Benchmark for PrNi4B (P6/mmm)

Lattice constant c. Calculations give 6.984 Å with DFT (PBE). Measurements give 6.951 Å (298 K).

Lattice constant a. Calculations give 5.07 Å with DFT (PBE). Experiment gives 5.063 Å (298 K), 5.065 Å (298 K) and 5.071 Å (298 K).